Computed values

We ran LC-ωPBE-D3(BJ)/SMD//B3LYP-D4 with no outer waters on the aqueous conversion of [Co(C5H7O2)2(H2O)2] (octahedral, quartet, ligand bound by 4 carbonyl O) to [Co(C5H7O2)2(H2O)] (trigonal bipyramidal, quartet, ligand bound by 4 carbonyl O) (balanced by liquid water; ligand, in any protonation state: acetylacetonate) (remark: not checked against measurements) and found that its ΔG° at 25 °C is 8.7 kJ mol⁻¹.
We ran r²SCAN+rVV10//rev-vdW-DF2 on F transfer from adsorbed SiF3N(CH3)2 to the Ni/Si-terminated NiSi(010) surface (unit cell with b < a < c) to give SiF2N(CH3)2* and F* (remark: not checked against measurements) and found that its energy change of the surface reaction, each species adsorbed on its own is -1.24 eV.
We ran HSE06+D3(BJ) on S_O near the a-Al2O3/monolayer MoS2 interface (d = 1.0 Å from interface 1 into a-Al2O3, local coordination 3 × Al) (remark: one site in one model; includes a wider rearrangement of the stack; not converged with the cell's size; this method missed its lab check; includes rebonding) and found that its total mass-weighted displacement, +2/0 is 5.2 amu^½ Å.
We ran binary-encounter-Bethe (BEB) theory on G0W0 levels//ωB97X-D3(BJ) on gaseous i-C3F7OCH3 (name: heptafluoroisopropyl methyl ether) (remark: not checked against measurements) and found that its total electron-impact ionization cross section Q_ion(200 eV) is 15.1 Å², its total electron-impact ionization cross section Q_ion(500 eV) is 9.97 Å² and its total electron-impact ionization cross section Q_ion(1000 eV) is 6.35 Å².
When a surface Hf atom (bonded to 5 O, and to O of the adsorbate; 1.0 Å below the adsorbate-free surface's top heavy atom) beside intact adsorbed acetone on bare monoclinic-phase HfO2 (-111) substrate (surface concentration Γ = 0.76 nm⁻²) is calculated with PBEsol ΔSCF on r²SCAN+rVV10 geometries (remark: its lab check passed, but had no case like this; a bond of the surface opens; less sure for a transition metal in a compound), the Hf 4f7/2 relative binding energy (substrate line set to zero) is -0.27 eV.
When an O atom (bonded to 4 In at 2.09 to 2.31 Å) in a-InZnO (In:Zn = 1:1) (non-defective cell, melt-quench realization 5) is calculated with LAK on r²SCAN geometries (remark: such values missed their lab check; a learned potential made the glass), the ¹⁷O C_Q is -3.17 MHz.
When the band of the symmetric N-C stretch of CH3 bonded to N (3 modes per cell) at the reacting site after the step O-H* + HfCp(NMe2)3 → O-Hf(NMe2)3* + CpH on α-cristobalite SiO2(101) surface with 4.9 single silanol groups per nm² (cell area 1.6 nm²) is calculated with PBEsol (remark: not checked against measurements; the product may have lower forms), the infrared intensity per cell for polarization perpendicular to the surface is 100 km/mol.
When Os on In's site in bixbyite In2O3 in Ia-3 (charge +2, spin 3/2, on the In site with 6 O at a mean 2.18 Å, about S6 symmetry, nucleus: In with 6 O at 2.10 to 2.33 Å, 3.37 Å from the atom with the most spin, mean of 6 alike) is calculated with DD-PBE0 on HSE06 geometries (remark: the isotropic part lacks core polarization), the A_iso(¹¹⁵In) is 56.3 MHz and the axial hyperfine parameter b for indium-115 (with A∥ = a + 2b) is 2.87 MHz.
We ran r²SCAN with semicore states on an O atom (bonded to 2 Ga and 1 Zn at 1.81 to 1.97 Å) in amorphous phase of In-Ga-Zn-O with 1:3:6 cation stoichiometry (non-defective cell, melt-quench realization 7) (remark: such values missed their lab check; a learned potential made the glass) and found that its ¹⁷O C_Q is 4.65 MHz.
We ran r2SCAN on C bound to the V vacancy in trigonal V2N in #162 (C with 6 V in its coordination shell, host N pushed out of the lattice sites) (remark: not checked against measurements; the lowest interstitial has a host atom off its site, which may take a high barrier to reach; in the undisturbed crystal it would dissolve less, bind to vacancies more strongly and perhaps move faster; a site further from the vacancy may bind it more) and found that its interstitial C–vacancy binding energy without zero-point correction (positive = attractive) is -0.02 eV and its Eb of interstitial C to the vacancy (with ZPE, Eb > 0 for attraction) is -0.02 eV.
When silver on the aluminum site in α-Al2O3 in #167 (μ_tot(q = +2) = 0 μB, μ_tot(q = +1) = 1 μB) is calculated with HISS (remark: this method missed its lab check), the charge-state transition level (2+/1+) referenced to the VBM is 1.07 eV and the charge-state transition level (2+/1+) under the CBM is 8.38 eV.
When polar orthorhombic ZrO2 with Sn substituting for 6.25% of the cations ((001) film, equibiaxial strain 0%, one SQS realization, cell contents Zr30Sn2O64) is calculated with PBEsol (remark: not checked against measurements), the calculated band-gap energy (counting any defect levels) is 3.56 eV.